DFT results

unsupported (0001) nanosheet of 10 cation layers taken from the wurtzite polymorph of GaN (P6_3mc), 2×2 lateral cell of 35 Å², positive face decorated with OH⁻ and negative face with H⁺, 3 per face per cell by r²SCAN+rVV10 (remark: not checked against measurements) => mean bond length of O bound to 3 cations (at the polarization's positive face) 1.99 Å, mean Bader charge of O bound to 3 cations (at the polarization's positive face) -1.30 e, mean bond length of O bound to 4 cations (at the polarization's positive face) 2.06 Å, mean Bader charge of O bound to 4 cations (at the polarization's positive face) -1.32 e
a free-standing (010) film of 6 cation layers cut from antipolar orthorhombic (Pbca) Hf0.5Zr0.5O2, indexed on a 10.0 × 5.2 × 5.1 Å cell, Hf and Zr in alternate planes, with 2 × (O replaced by NH) on each face per 51 Å² cell by r²SCAN+rVV10 (remark: not checked against measurements; sensitive to the arrangement of H) => mean bond length of O bound to 3 cations (at the face with the lower vacuum level) 2.09 Å, mean Bader charge of O bound to 3 cations (at the face with the lower vacuum level) -1.33 e, mean bond length of O bound to 4 cations (at the face with the lower vacuum level) 2.26 Å, mean Bader charge of O bound to 4 cations (at the face with the lower vacuum level) -1.38 e